Relaxed structures from a DFT study of these cases:
- an As vacancy with added H near the interface of Al2O3 on As-terminated GaAs(001)
- an As vacancy near the interface of Al2O3 on As-terminated GaAs(001)

They can include metastable forms and reference structures, such as a clean host or a free molecule. Learned potentials proposed many of the starting structures, and made any amorphous part.

A periodic cell (Al56As55Ga48H5O78, charge -2), relaxed in r2SCAN:
242
Lattice="11.3358 0 0 0 11.3358 0 -0.0883 -0.3394 31.3893" pbc="T T T"
As 9.642 3.468 0.072
As 3.665 3.557 0.259
As 1.175 6.559 0.286
As 7.533 7.282 0.312
As 0.884 0.38 0.385
H 0.104 5.497 0.481
As 10.325 10.003 0.543
As 4.868 10.125 0.73
As 6.573 0.57 0.93
Ga 8.584 5.266 1.424
Ga 11.178 2.502 1.648
Ga 2.722 5.266 1.723
Ga 5.391 2.67 1.762
Ga 0.057 8.048 1.841
Ga 5.909 8.151 1.894
Ga 2.773 10.991 1.896
Ga 8.591 10.917 2.095
As 7.096 3.938 3.035
As 4.263 6.711 3.095
As 9.862 6.652 3.148
As 1.344 3.824 3.185
As 4.149 1.137 3.297
As 9.962 1.129 3.322
As 1.465 9.461 3.279
As 7.167 9.505 3.472
Ga 5.681 5.287 4.546
Ga 8.438 2.536 4.624
Ga 11.295 5.264 4.604
Ga 2.744 2.506 4.72
Ga 2.89 8.042 4.666
Ga 0.032 10.94 4.678
Ga 5.632 11.004 4.7
Ga 8.576 8.01 4.755
As 4.269 3.894 6.044
As 1.417 1.009 6.124
As 7.085 1.072 6.075
As 9.888 3.885 6.08
As 1.424 6.644 6.054
As 7.076 6.63 6.089
As 4.251 9.519 6.085
As 9.976 9.501 6.099
Ga 11.31 2.432 7.503
Ga 5.661 2.466 7.51
Ga 2.85 5.263 7.506
Ga 0.051 8.084 7.522
Ga 5.692 8.097 7.495
Ga 8.52 10.938 7.487
Ga 8.492 5.254 7.558
Ga 2.845 10.925 7.552
As 4.282 1.018 8.939
As 9.93 1 8.926
As 1.431 3.823 8.906
As 4.283 6.677 8.908
As 9.937 6.688 8.933
As 7.114 9.508 8.905
As 7.086 3.826 8.968
As 1.447 9.485 8.963
Ga 0.021 5.244 10.34
Ga 2.844 2.418 10.377
Ga 8.524 2.395 10.385
Ga 5.675 5.267 10.379
Ga 2.893 8.065 10.374
Ga 8.515 8.098 10.383
Ga 0.005 10.908 10.377
Ga 5.72 10.925 10.363
As 1.487 6.609 11.749
As 7.165 0.942 11.813
As 1.434 0.983 11.777
As 4.256 3.859 11.79
As 9.918 3.866 11.757
As 7.095 6.669 11.802
As 4.311 9.491 11.765
As 9.923 9.501 11.81
Ga 5.742 2.431 13.135
Ga 0.035 8.006 13.122
Ga 0.003 2.447 13.158
Ga 2.893 10.892 13.198
Ga 2.822 5.219 13.314
Ga 8.536 5.282 13.264
Ga 5.704 8.095 13.258
Ga 8.542 10.863 13.383
As 4.352 1.019 14.521
As 1.464 9.384 14.52
As 10.022 1.06 14.645
As 10.053 6.641 14.615
As 1.446 3.689 14.676
As 7.127 3.784 14.652
As 4.282 6.69 14.717
As 7.152 9.324 14.792
Ga 5.285 4.8 15.929
Ga 0.208 10.903 15.945
Ga 5.709 10.936 15.982
Ga 3.01 2.348 16.121
Ga -0.02 5.056 16.104
Ga 8.558 2.393 16.185
Ga 2.701 7.985 16.156
Ga 8.775 7.969 16.313
As 9.642 10.119 17.116
As 3.746 10.043 17.266
As 1.939 0.5 17.43
As 7.065 0.92 17.552
As 3.984 3.931 17.633
As 9.756 3.919 17.647
As 1.305 6.499 17.618
H 5.976 1.99 17.748
H 0.205 7.554 17.663
Al 8.624 6.118 18.005
Al 10.058 9.848 19.387
O 9.524 6.316 19.63
Al 4.246 10.307 19.632
Al 6.932 6.136 19.827
O 5.29 0.401 20.035
O 11.014 8.362 19.99
Al 7.231 0.183 20.123
O 8.35 10.072 20.089
O 2.41 7.678 20.241
O 2.56 10.505 20.232
Al 1.42 0.675 20.347
O 2.637 2.089 20.263
Al 1.511 6.05 20.358
Al 1.299 9.168 20.395
O 0.023 10.714 20.404
O 8.175 1.713 20.482
Al 4.361 1.848 20.498
O 0.176 2.04 20.512
O 5.409 3.273 20.484
O 0.243 4.746 20.489
O 5.2 6.171 20.489
O 5.044 9.027 20.497
O 7.783 4.731 20.687
O 2.748 4.757 20.675
Al 9.742 4.863 20.731
Al 4.142 7.588 20.715
Al 1.419 3.396 20.828
Al 7.143 3.14 20.906
Al 9.757 7.504 20.972
Al 4.453 4.684 21.119
O 7.697 7.551 21.052
Al 9.913 1.747 21.202
Al 7.841 9.362 21.775
H 7.458 7.16 21.909
O 9.589 3.343 21.968
O 9.8 6.107 22.111
O 9.594 8.996 22.091
O 7.188 11.02 22.055
O 1.088 9.149 22.161
O 1.643 0.675 22.259
O 4.328 1.637 22.298
O 1.309 6.438 22.291
Al 10.957 10.243 22.303
O 10.077 0.494 22.44
O 3.826 7.62 22.474
O 6.935 2.837 22.658
O 1.408 3.512 22.773
O 4.721 4.481 22.83
Al 2.101 7.918 22.896
Al 3.27 0.384 22.963
O 6.688 8.61 23.143
Al 4.92 8.857 23.151
O 3.892 10.192 23.175
Al 5.349 2.55 23.432
Al 8.528 3.108 23.374
Al 1.303 1.899 23.506
Al 1.281 5.158 23.488
Al 7.487 0.301 23.694
Al 9.541 5.973 23.814
O 11.164 10.397 24.126
O 8.614 1.613 24.236
O 8.483 4.57 24.318
O 5.964 0.916 24.358
O 8.751 7.423 24.387
Al 10.017 0.468 24.474
O 2.695 1.212 24.451
Al 4.533 5.057 24.526
O 11.102 5.412 24.54
O 2.693 5.623 24.494
O 8.623 10.474 24.519
O -0.066 1.87 24.561
O 2.005 8.418 24.607
Al 6.671 7.733 24.797
O 4.932 3.334 24.932
O 4.929 8.314 24.881
O 6.256 5.978 24.968
Al 9.095 8.933 25.258
Al 0.755 9.514 25.272
Al 3.455 9.046 25.689
Al 7.489 4.957 25.785
Al 5.593 0.372 25.998
O 4.219 10.622 26.017
Al 2.826 0.57 26.122
O 7.572 8.541 26.224
O 10.707 8.789 26.218
Al -0.027 2.034 26.327
Al 10.826 5.131 26.329
Al 2.666 6.095 26.258
O 1.869 10.368 26.263
O 4.072 5.072 26.415
O 10.289 0.581 26.483
O 9.019 5.649 26.58
Al 4.703 3.434 26.693
O 4.453 1.557 26.82
O 1.684 1.881 26.804
O 6.974 0.075 26.932
O 10.64 3.518 26.916
O 6.54 3.909 26.927
O 1.082 5.681 26.914
O 3.147 7.723 26.89
Al 7.728 8.439 27.952
Al 11.127 8.745 28.025
Al 10.332 0.38 28.246
O 3.757 3.198 28.399
Al 8.86 5.674 28.362
Al 1.701 2.388 28.541
O 7.451 6.771 28.472
Al 6.942 0.177 28.644
O 1.032 7.669 28.632
O 9.425 8.659 28.569
O 0.204 10.397 28.618
Al 4.439 1.436 28.714
O 11.19 1.831 28.748
Al 6.809 3.615 28.692
Al 2.962 7.745 28.683
O 10.54 5.535 28.785
Al 1.033 5.785 28.844
O 8.483 4.041 28.857
O 5.146 -0.194 29.019
O 6.238 1.974 28.964
O 2.897 5.946 29.044
O 8.812 0.062 29.101
O 2.653 0.93 29.059
Al 10.554 3.597 29.112
O 1.084 3.942 29.12
O 4.856 7.825 29.239
O 7.129 9.561 29.205
O 2.946 9.46 29.333
O 5.655 4.904 29.356
Al 1.751 10.776 29.535
Al 3.893 4.537 29.602
Al 6.119 6.605 29.708
Al 4.754 9.573 29.713
Al 8.826 9.769 29.918
H 6.884 0.386 30.865

A periodic cell (Al56As55Ga48H5O78, charge -2), relaxed in r2SCAN:
242
Lattice="11.3358 0 0 0 11.3358 0 -0.0883 -0.3394 31.3893" pbc="T T T"
As 9.659 3.446 0.034
As 3.69 3.544 0.229
As 1.185 6.534 0.274
As 7.539 7.248 0.301
As 0.903 0.361 0.377
H 0.112 5.471 0.458
As 10.348 9.979 0.54
As 4.879 10.101 0.721
As 6.583 0.545 0.929
Ga 8.59 5.231 1.403
Ga 11.182 2.476 1.627
Ga 2.731 5.234 1.706
Ga 5.398 2.645 1.752
Ga 0.067 8.017 1.835
Ga 5.915 8.119 1.881
Ga 2.784 10.963 1.891
Ga 8.602 10.885 2.089
As 7.103 3.908 3.025
As 9.864 6.618 3.133
As 4.266 6.68 3.083
As 1.348 3.792 3.167
As 4.153 1.111 3.288
As 9.967 1.104 3.31
As 1.471 9.432 3.271
As 7.17 9.472 3.462
Ga 5.681 5.254 4.536
Ga 8.438 2.501 4.617
Ga 11.296 5.229 4.592
Ga 2.74 2.473 4.711
Ga 2.89 8.007 4.659
Ga 8.575 7.972 4.746
Ga 0.031 10.908 4.669
Ga 5.632 10.97 4.693
As 4.266 3.86 6.034
As 1.42 6.609 6.044
As 1.414 0.975 6.116
As 7.083 1.037 6.068
As 9.887 3.849 6.071
As 7.073 6.595 6.082
As 4.249 9.484 6.078
As 9.973 9.466 6.088
Ga 5.653 2.428 7.503
Ga 11.302 2.392 7.499
Ga 2.843 5.224 7.499
Ga 0.042 8.045 7.514
Ga 5.684 8.058 7.492
Ga 2.837 10.886 7.547
Ga 8.512 10.897 7.481
Ga 8.485 5.213 7.552
As 4.273 0.979 8.933
As 9.92 0.957 8.921
As 1.422 3.785 8.9
As 4.271 6.638 8.904
As 9.927 6.648 8.926
As 7.106 9.467 8.901
As 7.077 3.784 8.963
As 1.435 9.445 8.957
Ga 0.006 5.201 10.336
Ga 8.508 2.346 10.383
Ga 2.831 2.376 10.371
Ga 5.663 5.226 10.376
Ga 2.873 8.021 10.372
Ga 8.501 8.052 10.381
Ga -0.012 10.859 10.378
Ga 5.705 10.88 10.36
As 1.418 0.939 11.77
As 7.15 0.889 11.814
As 4.239 3.82 11.786
As 9.9 3.821 11.75
As 1.461 6.568 11.751
As 7.08 6.627 11.803
As 4.295 9.443 11.759
As 9.905 9.448 11.814
Ga 5.723 2.384 13.127
Ga 0.006 7.952 13.143
Ga -0.019 2.398 13.15
Ga 2.874 10.845 13.188
Ga 2.799 5.177 13.31
Ga 8.517 5.232 13.264
Ga 5.687 8.055 13.265
Ga 8.511 10.793 13.393
As 4.331 0.97 14.506
As 1.447 9.339 14.519
As 9.999 1.002 14.627
As 7.105 3.739 14.646
As 10.023 6.578 14.64
As 1.42 3.647 14.667
As 4.258 6.643 14.719
As 7.133 9.249 14.822
Ga 5.251 4.741 15.925
Ga 0.167 10.842 15.938
Ga 5.688 10.892 15.973
Ga 2.979 2.302 16.093
Ga -0.039 5.001 16.12
Ga 8.536 2.329 16.158
Ga 2.683 7.948 16.161
Ga 8.756 7.824 16.408
As 9.592 10.032 17.082
As 3.706 10.036 17.262
As 1.888 0.479 17.413
As 7.033 0.902 17.532
As 3.96 3.854 17.63
As 1.302 6.451 17.628
H 5.952 1.983 17.689
As 9.762 3.795 17.652
H 0.204 7.506 17.703
Al 8.535 5.906 18.119
Al 9.998 9.88 19.37
Al 4.211 10.412 19.605
O 9.476 6.12 19.733
Al 6.907 6.449 19.948
O 5.267 0.497 20.025
O 10.889 8.372 19.98
Al 7.2 0.262 20.131
O 8.377 10.252 20.083
O 2.359 7.75 20.201
O 2.527 10.539 20.245
Al 1.391 0.695 20.347
O 2.634 2.094 20.272
O 5.114 6.359 20.331
Al 1.597 6.079 20.353
Al 1.209 9.2 20.376
O -0.003 10.737 20.375
O 8.106 1.837 20.48
Al 4.354 1.934 20.511
O 0.172 2.09 20.532
O 5.374 3.365 20.521
O 0.375 4.752 20.493
O 5.043 9.156 20.462
O 2.812 4.776 20.685
Al 4.094 7.752 20.668
O 7.77 7.75 20.847
Al 1.502 3.403 20.856
Al 10.021 4.902 20.875
Al 7.074 3.226 20.974
Al 9.594 7.528 20.964
Al 4.51 4.868 21.102
Al 9.882 1.785 21.154
O 7.333 5.012 21.19
Al 7.791 9.338 21.718
O 9.519 3.425 21.907
O 7.163 11.047 22.047
H 6.913 5.209 22.055
O 9.55 9.052 22.124
O 1.03 9.179 22.146
O 9.881 6.16 22.157
O 1.623 0.722 22.262
O 4.339 1.664 22.324
O 1.359 6.455 22.285
Al 10.889 10.273 22.302
O 10.041 0.557 22.415
O 3.786 7.763 22.416
O 6.915 2.841 22.718
O 1.435 3.543 22.791
O 4.888 4.982 22.773
Al 3.239 0.399 22.939
Al 2.076 7.975 22.874
O 6.685 8.672 23.154
Al 4.925 8.9 23.162
O 3.922 10.256 23.259
Al 8.536 3.118 23.395
Al 1.308 1.931 23.532
Al 5.435 2.301 23.546
Al 1.328 5.2 23.507
Al 7.562 0.25 23.678
Al 9.572 6.019 23.847
O 11.196 10.479 24.114
O 8.624 1.627 24.249
O 8.516 4.592 24.312
O 6.036 0.828 24.413
O 2.709 1.224 24.449
O 8.759 7.447 24.411
Al 10.043 0.508 24.536
Al 4.605 5.15 24.485
O 2.725 5.649 24.509
O -0.06 1.928 24.591
O 11.135 5.437 24.558
O 2.003 8.456 24.588
O 8.677 10.498 24.559
O 4.907 3.368 24.808
Al 6.702 7.756 24.768
O 4.926 8.291 24.869
O 6.317 6.012 25.015
Al 9.108 8.945 25.278
Al 0.765 9.558 25.251
Al 3.464 9.04 25.673
Al 7.534 4.982 25.796
Al 5.637 0.303 26.059
Al 2.852 0.573 26.116
O 4.238 10.6 26.075
O 7.575 8.575 26.225
O 10.73 8.817 26.204
Al 10.864 5.15 26.346
Al 2.709 6.084 26.267
O 1.876 10.396 26.257
Al 0.011 2.056 26.372
O 4.132 5.077 26.396
O 10.315 0.602 26.491
Al 4.736 3.43 26.61
O 9.061 5.669 26.584
O 4.513 1.566 26.785
O 1.735 1.908 26.793
O 10.662 3.54 26.949
O 6.567 3.873 26.871
O 1.125 5.675 26.927
O 3.158 7.725 26.879
O 7.032 0.051 26.974
Al 7.742 8.458 27.949
Al 11.155 8.752 28.012
Al 10.365 0.384 28.254
O 3.759 3.19 28.37
Al 8.889 5.694 28.37
Al 1.784 2.416 28.53
O 7.475 6.785 28.461
O 1.056 7.677 28.628
O 9.45 8.665 28.553
O 0.231 10.4 28.612
Al 6.982 0.181 28.684
Al 4.475 1.443 28.701
O 11.246 1.834 28.712
Al 6.825 3.619 28.652
Al 2.987 7.754 28.669
O 8.489 4.063 28.835
O 10.571 5.544 28.785
Al 1.063 5.795 28.857
O 5.177 -0.188 29.017
O 2.693 0.926 29.037
O 6.264 1.982 28.958
O 2.93 5.955 29.033
O 8.855 0.066 29.122
Al 10.601 3.6 29.076
O 1.123 3.949 29.119
O 4.885 7.834 29.216
O 7.164 9.567 29.227
O 5.671 4.905 29.306
O 2.971 9.465 29.322
Al 1.781 10.782 29.522
Al 3.917 4.535 29.573
Al 6.136 6.602 29.683
Al 4.776 9.576 29.705
Al 8.866 9.763 29.918
H 6.9 0.371 30.865

A periodic cell (Al56As55Ga48H5O78, charge +2), relaxed in HSE06:
242
Lattice="11.3358 0 0 0 11.3358 0 -0.0883 -0.3394 31.3893" pbc="T T T"
As 9.621 3.472 0.024
As 1.094 6.502 0.248
As 3.63 3.514 0.265
As 7.577 7.355 0.296
As 0.869 0.411 0.377
H 0.032 5.454 0.525
As 10.345 10.046 0.556
As 4.865 10.173 0.745
As 6.565 0.594 0.917
Ga 8.589 5.308 1.364
Ga 11.166 2.539 1.604
Ga 5.388 2.688 1.742
Ga 2.709 5.281 1.668
Ga 0.039 8.081 1.776
Ga 5.908 8.19 1.857
Ga 2.758 11.034 1.876
Ga 8.578 10.954 2.067
As 7.078 3.998 2.971
As 4.234 6.757 3.017
As 1.314 3.87 3.132
As 9.841 6.698 3.095
As 1.437 9.495 3.226
As 4.125 1.183 3.267
As 9.937 1.184 3.274
As 7.141 9.555 3.436
Ga 8.403 2.596 4.541
Ga 5.643 5.343 4.458
Ga 11.265 5.314 4.53
Ga 2.867 8.087 4.585
Ga -0.003 10.987 4.597
Ga 5.598 11.055 4.634
Ga 2.704 2.56 4.655
Ga 8.547 8.06 4.688
As 7.04 1.145 5.996
As 9.84 3.95 6.002
As 4.215 3.975 5.967
As 1.385 6.707 5.971
As 7.013 6.703 6.01
As 4.201 9.583 6.011
As 9.927 9.572 6.028
As 1.359 1.075 6.05
Ga 5.603 2.545 7.389
Ga 11.248 2.501 7.403
Ga 2.792 5.339 7.416
Ga 8.431 5.328 7.434
Ga 0.01 8.151 7.4
Ga 5.631 8.174 7.399
Ga 2.789 10.997 7.438
Ga 8.464 11.02 7.381
As 4.208 1.116 8.823
As 9.854 1.09 8.845
As 1.351 3.911 8.819
As 4.197 6.781 8.833
As 9.876 6.767 8.806
As 7.044 9.602 8.811
As 7.01 3.922 8.851
As 1.374 9.571 8.852
Ga 2.766 2.504 10.237
Ga 8.434 2.513 10.241
Ga 11.255 5.328 10.21
Ga 5.6 5.362 10.232
Ga 8.471 8.189 10.21
Ga 5.633 11.036 10.213
Ga 11.271 10.984 10.234
Ga 2.794 8.18 10.262
As 1.35 1.064 11.643
As 1.34 6.731 11.639
As 7.06 6.764 11.642
As 4.204 9.644 11.645
As 7.051 1.09 11.676
As 4.172 3.968 11.654
As 9.809 3.967 11.669
As 9.834 9.591 11.687
Ga 11.208 2.474 12.972
Ga 5.627 2.558 13.002
Ga 11.254 8.127 13.03
Ga 5.675 8.237 12.967
Ga 2.711 5.33 13.089
Ga 8.398 5.368 13.14
Ga 2.786 11.031 13.091
Ga 8.463 11.037 13.131
As 4.216 1.212 14.433
As 1.284 3.802 14.432
As 4.211 6.896 14.393
As 1.33 9.53 14.43
As 9.906 1.122 14.523
As 6.962 9.606 14.542
As 7.011 3.888 14.586
As 9.891 6.729 14.602
Ga 5.144 5.054 15.599
Ga 8.798 8.576 15.75
Ga 5.596 -0.158 15.89
Ga 2.729 2.478 15.933
Ga 11.204 5.098 15.934
Ga 2.794 8.242 15.889
Ga 0.098 11.036 15.888
Ga 8.414 2.394 16.041
As 1.906 6.126 16.978
As 3.663 10.238 17.159
As 9.547 10.273 17.218
As 1.85 0.625 17.382
As 3.656 4.391 17.37
As 6.967 1.042 17.534
As 9.984 3.614 17.473
H 5.88 2.136 17.691
H 1.524 6.403 18.409
H 7.453 6.373 18.526
Al 8.708 5.123 18.73
Al 10.005 9.756 19.489
Al 4.204 10.248 19.541
O 9.709 5.931 19.909
O 10.916 8.237 19.969
O 5.311 0.279 20.107
O 5.01 8.837 20.094
O 8.338 10.043 20.131
O 7.594 4.619 20.175
Al 6.946 6.332 20.172
O 2.505 10.338 20.156
Al 7.228 0.08 20.344
O 2.712 1.924 20.298
O 2.341 7.451 20.269
Al 1.222 9.025 20.418
O 0.022 10.604 20.438
Al 1.441 0.538 20.463
O 8.211 1.627 20.515
O 5.412 3.16 20.474
O 5.23 6.134 20.535
Al 4.413 1.717 20.648
O 0.247 1.969 20.617
O 0.522 4.635 20.639
Al 4.111 7.548 20.701
O 2.925 4.597 20.846
Al 7.166 3.055 20.852
Al 1.73 5.89 20.885
Al 1.599 3.214 21.001
O 7.883 7.546 20.966
Al 9.715 7.397 21.094
Al 4.616 4.599 21.243
Al 10.211 4.788 21.166
Al 9.96 1.647 21.254
Al 7.866 9.183 21.86
O 9.601 3.306 21.967
O 7.234 10.902 22.14
O 9.637 8.933 22.151
O 1.075 9.014 22.181
O 1.733 0.608 22.326
O 9.97 6.068 22.349
O 4.377 1.643 22.412
O 3.843 7.646 22.449
Al 10.967 10.155 22.41
O 10.137 0.424 22.478
O 6.999 2.866 22.616
O 1.433 6.337 22.573
O 1.475 3.434 22.928
O 4.891 4.472 22.931
Al 2.156 7.92 23.028
O 4.057 10.177 22.989
Al 3.364 0.342 23.08
O 6.702 8.517 23.171
Al 4.96 8.793 23.271
Al 8.555 3.057 23.428
Al 5.451 2.533 23.516
Al 1.335 1.788 23.633
Al 7.551 0.203 23.774
Al 1.373 5.053 23.799
Al 9.605 5.931 24.069
O 8.66 1.547 24.23
O 11.253 10.374 24.198
O 6.043 0.899 24.389
O 8.52 4.501 24.368
O 2.727 1.113 24.537
O 8.78 7.409 24.468
Al 10.066 0.416 24.61
O 8.701 10.417 24.588
O -0.043 1.824 24.663
Al 4.654 5.024 24.66
O 2.83 5.565 24.657
O 2.095 8.484 24.681
O 11.17 5.349 24.751
Al 6.758 7.663 24.843
O 4.967 8.242 24.948
O 4.988 3.281 25.006
O 6.326 5.921 25.034
Al 9.137 8.89 25.376
Al 0.811 9.522 25.405
Al 3.517 8.994 25.82
Al 7.525 4.873 25.861
Al 5.633 0.347 26.036
O 4.268 10.59 25.964
Al 2.876 0.535 26.232
O 7.591 8.521 26.275
O 10.758 8.751 26.289
Al 2.811 6.007 26.448
O 1.935 10.335 26.417
O 10.321 0.504 26.532
Al 0.004 1.978 26.462
O 4.236 5.028 26.536
Al 10.891 5.117 26.601
O 9.021 5.617 26.582
O 1.737 1.871 26.848
Al 4.777 3.361 26.78
O 7.02 0.048 26.947
O 4.484 1.497 26.871
O 10.628 3.456 27.021
O 6.604 3.813 26.985
O 1.226 5.57 27.012
O 3.217 7.675 26.982
Al 7.73 8.404 28.002
Al 11.147 8.674 28.119
Al 10.353 0.292 28.305
O 3.792 3.146 28.445
Al 8.858 5.667 28.369
O 7.443 6.734 28.477
Al 1.765 2.361 28.596
O 10.59 5.546 28.585
O 9.43 8.598 28.616
Al 6.971 0.13 28.663
O 11.238 1.75 28.723
O 1.08 7.618 28.686
O 0.22 10.326 28.679
Al 4.476 1.39 28.778
Al 6.855 3.57 28.764
Al 2.995 7.712 28.775
O 8.519 4.045 28.883
Al 1.093 5.737 28.938
O 5.174 -0.242 29.01
O 6.268 1.93 29.005
O 8.825 0.001 29.133
O 2.692 0.883 29.085
Al 10.566 3.514 29.067
O 2.956 5.899 29.096
O 1.076 3.888 29.169
O 7.132 9.529 29.233
O 4.87 7.795 29.302
O 5.703 4.857 29.421
O 2.969 9.428 29.392
Al 1.775 10.74 29.568
Al 3.946 4.488 29.653
Al 6.136 6.576 29.742
Al 4.783 9.547 29.752
Al 8.817 9.71 29.97
H 6.848 0.434 30.852

A periodic cell (Al56As55Ga48H5O78, charge +2), relaxed in HSE06:
242
Lattice="11.3358 0 0 0 11.3358 0 -0.0883 -0.3394 31.3893" pbc="T T T"
As 9.617 3.472 0.022
As 1.09 6.503 0.247
As 3.612 3.507 0.268
As 7.566 7.356 0.294
As 0.862 0.415 0.373
H 0.029 5.454 0.534
As 10.341 10.048 0.557
As 4.86 10.176 0.741
As 6.561 0.597 0.909
Ga 8.588 5.311 1.36
Ga 11.166 2.549 1.602
Ga 5.384 2.693 1.734
Ga 2.706 5.287 1.666
Ga 0.039 8.085 1.775
Ga 5.904 8.197 1.857
Ga 2.754 11.042 1.869
Ga 8.577 10.962 2.064
As 7.075 4.004 2.963
As 4.233 6.763 3.013
As 1.314 3.877 3.131
As 9.839 6.705 3.089
As 1.437 9.503 3.22
As 4.124 1.189 3.26
As 9.937 1.192 3.268
As 7.14 9.564 3.432
Ga 8.404 2.607 4.532
Ga 11.265 5.325 4.524
Ga 5.645 5.352 4.451
Ga 2.708 2.569 4.649
Ga 2.868 8.097 4.578
Ga 0 10.996 4.59
Ga 5.599 11.066 4.627
Ga 8.55 8.069 4.681
As 1.362 1.085 6.043
As 7.042 1.157 5.986
As 4.218 3.986 5.96
As 9.84 3.963 5.993
As 1.387 6.718 5.963
As 7.016 6.713 6.001
As 4.204 9.594 6.001
As 9.93 9.583 6.02
Ga 11.251 2.517 7.389
Ga 5.61 2.559 7.38
Ga 8.436 5.343 7.427
Ga 2.797 5.353 7.405
Ga 0.017 8.166 7.391
Ga 5.638 8.188 7.387
Ga 2.796 11.01 7.429
Ga 8.47 11.035 7.37
As 4.217 1.129 8.813
As 9.86 1.109 8.83
As 1.355 3.926 8.805
As 7.017 3.937 8.842
As 4.204 6.796 8.817
As 9.883 6.785 8.797
As 1.383 9.585 8.842
As 7.051 9.619 8.797
Ga 2.771 2.52 10.22
Ga 8.444 2.531 10.232
Ga 11.265 5.347 10.199
Ga 5.607 5.381 10.217
Ga 2.807 8.196 10.249
Ga 8.483 8.214 10.197
Ga 11.283 11.008 10.215
Ga 5.646 11.053 10.203
As 1.361 1.082 11.63
As 4.175 3.984 11.632
As 1.355 6.748 11.626
As 7.066 6.789 11.62
As 4.215 9.664 11.633
As 7.064 1.107 11.668
As 9.821 3.986 11.656
As 9.847 9.625 11.667
Ga 11.223 2.494 12.96
Ga 5.63 2.578 12.977
Ga 11.274 8.164 12.998
Ga 5.691 8.263 12.954
Ga 2.721 5.341 13.077
Ga 8.406 5.396 13.114
Ga 2.801 11.052 13.079
Ga 8.489 11.068 13.129
As 4.228 1.23 14.424
As 1.298 3.812 14.427
As 4.228 6.911 14.372
As 1.348 9.555 14.424
As 9.931 1.158 14.529
As 7.012 3.911 14.543
As 9.913 6.771 14.544
As 6.986 9.626 14.531
Ga 5.155 5.067 15.576
Ga 8.835 8.598 15.724
Ga 5.644 -0.115 15.872
Ga 2.748 2.49 15.937
Ga 11.194 5.139 15.881
Ga 2.807 8.241 15.867
Ga 0.121 11.055 15.892
Ga 8.421 2.458 16.016
As 1.907 6.139 16.948
As 3.722 10.228 17.138
As 9.544 10.309 17.196
As 1.9 0.61 17.402
As 9.872 3.811 17.42
As 3.668 4.418 17.357
As 6.98 1.108 17.521
H 5.87 2.185 17.647
H 1.516 6.417 18.375
H 7.134 6.475 18.639
Al 8.583 5.264 18.786
Al 10.055 9.82 19.464
Al 4.286 10.199 19.508
O 9.704 6.123 19.782
Al 6.439 7.268 19.964
O 10.912 8.308 19.979
O 5.11 8.608 19.959
O 5.36 0.22 20.129
O 8.424 10.112 20.146
O 2.615 10.249 20.176
O 2.748 1.938 20.296
O 8.13 4.36 20.271
O 2.238 7.428 20.254
Al 7.293 0.084 20.413
Al 1.213 9.041 20.423
O 0.108 10.623 20.412
Al 1.503 0.538 20.46
O 5.478 3.191 20.46
O 5.131 6.181 20.531
O 8.26 1.581 20.584
Al 4.461 1.723 20.625
O 0.271 1.935 20.614
O 0.357 4.608 20.652
Al 3.939 7.501 20.729
O 2.848 4.628 20.825
Al 7.238 3.026 20.886
Al 1.564 5.863 20.859
O 7.792 7.736 20.915
Al 1.537 3.226 20.989
Al 9.905 4.753 21.017
Al 9.649 7.428 21.026
Al 4.583 4.615 21.208
Al 10.003 1.642 21.319
Al 7.914 9.216 21.996
O 9.692 3.245 22.093
O 9.659 8.904 22.197
O 1.089 9.019 22.192
O 7.256 10.896 22.194
O 1.783 0.587 22.315
O 9.788 6.048 22.252
O 4.415 1.654 22.386
Al 10.989 10.124 22.445
O 10.18 0.386 22.511
O 3.782 7.701 22.455
O 7.019 2.854 22.646
O 1.353 6.332 22.56
O 1.481 3.412 22.918
O 4.854 4.476 22.905
O 4.177 10.219 22.909
Al 3.415 0.349 23.065
Al 2.093 7.882 23.063
O 6.685 8.509 23.221
Al 4.941 8.793 23.319
Al 5.458 2.552 23.506
Al 8.583 3.032 23.467
Al 1.353 1.766 23.619
Al 7.545 0.205 23.835
Al 1.32 5.026 23.769
Al 9.55 5.909 23.984
O 11.261 10.341 24.227
O 8.673 1.519 24.275
O 6.032 0.91 24.405
O 8.49 4.486 24.392
O 2.749 1.092 24.526
O 8.758 7.381 24.483
Al 10.082 0.388 24.61
Al 4.611 5.018 24.641
O 2.778 5.576 24.625
O 8.698 10.381 24.592
O -0.018 1.788 24.662
O 11.114 5.339 24.704
O 2.076 8.473 24.701
Al 6.736 7.64 24.874
O 4.956 3.281 24.992
O 6.29 5.908 25.046
O 4.927 8.219 24.975
Al 9.124 8.856 25.395
Al 0.798 9.502 25.448
Al 7.499 4.866 25.87
Al 3.487 8.989 25.857
O 4.263 10.578 25.944
Al 5.617 0.345 26.042
Al 2.872 0.525 26.224
O 7.574 8.5 26.295
O 10.741 8.729 26.316
Al 2.758 6.006 26.425
O 1.947 10.311 26.438
O 10.323 0.481 26.531
Al -0.002 1.962 26.458
O 4.173 5.013 26.512
Al 10.838 5.106 26.558
O 8.991 5.604 26.61
O 1.731 1.852 26.842
Al 4.742 3.358 26.768
O 7.009 0.037 26.942
O 4.465 1.487 26.868
O 10.614 3.444 26.999
O 6.562 3.807 26.987
O 1.167 5.581 26.989
O 3.182 7.659 26.995
Al 7.712 8.381 28.022
Al 11.121 8.656 28.145
Al 10.34 0.28 28.305
O 3.772 3.134 28.44
Al 8.834 5.641 28.392
O 7.419 6.714 28.494
Al 1.754 2.346 28.589
O 10.562 5.509 28.619
O 9.408 8.579 28.638
Al 6.955 0.113 28.66
O 11.224 1.743 28.711
O 1.054 7.6 28.701
O 0.205 10.312 28.684
Al 4.459 1.377 28.776
Al 6.821 3.555 28.762
Al 2.97 7.691 28.788
O 8.485 4.017 28.887
Al 1.062 5.72 28.927
O 5.153 -0.261 28.992
O 6.245 1.911 29.005
O 8.81 -0.013 29.131
O 2.679 0.871 29.087
Al 10.556 3.51 29.061
O 2.926 5.88 29.089
O 1.069 3.874 29.154
O 7.11 9.52 29.24
O 4.846 7.776 29.311
O 5.673 4.843 29.427
O 2.951 9.412 29.396
Al 1.762 10.728 29.57
Al 3.916 4.474 29.65
Al 4.767 9.533 29.75
Al 6.111 6.558 29.754
Al 8.796 9.702 29.983
H 6.843 0.432 30.843
